Simulation summary

BH3 adsorbed on Ru(0001), with a quarter layer of O in hcp hollows (2×2), coverage 0.99 per nm², intact by vdW-DF2 (remark: at best metastable, as a reacted form is lower in r2SCAN+rVV10) → shortest bond length between an B atom of the adsorbate and an Ru atom of the surface 2.27 Å